According to DD-RSH-CAM, Al vacancy in Ga3Al2P3S3 (Pmm2) (remark: further charges may be stable) has a (−2/−3) thermodynamic transition level above the valence band edge of 2.38 eV and a (−2/−3) thermodynamic transition level below the conduction band edge of 0.58 eV. At the r2SCAN with HSE06 band edges level, O at the Cl position in Suzuki-type Na$_6$CdCl$_8$ (24e position (0.24, 0, 0), grown under conditions most conducive to this defect) shows a formation energy ΔE$_f$ with the Fermi level at the center of the bandgap of 2.05 eV. According to DFT (r2SCAN), the (101) surface of zavaritskite (BiOF) (P4/nmm) (ending in Bi over O, from the bulk band edges) has an ionisation energy of 5.5 eV. At the DFT (r2SCAN) level, a (001)-oriented surface of Ag$_4$TeSe$_5$ (I4/m) (Ag$_4$TeSe$_5$ termination above Ag$_4$TeSe$_5$) shows an electron work function of 4.9 eV. At the r2SCAN+rVV10 with HSE06 band edges level, Cr at the Mg position in BaMg$_2$P$_2$ (P-3m1) shows a number of unpaired spins in charge state +2 of 2, a number of unpaired spins in charge state +1 of 3, a number of unpaired spins in charge state 0 of 4 and a number of unpaired spins in charge state -1 of 5. According to DFT (r2SCAN), a (011)-oriented surface of orthorhombic Ba$_2$P$_2$O$_7$ (half a layer of Ba termination above O) has a directionally averaged tensile surface stress of 0.2 N/m. According to DFT (r2SCAN), a (010)-oriented surface of PrNiGe$_2$ (Cmcm) (Ge termination above Pr) has a surface energy of 1.4 J/m². At the DFT (r2SCAN) level, a (001)-oriented surface of Ta$_2$NbMoB$_4$ (Amm2) (2 Ta termination above 2 B) shows an electron work function of 4.2 eV.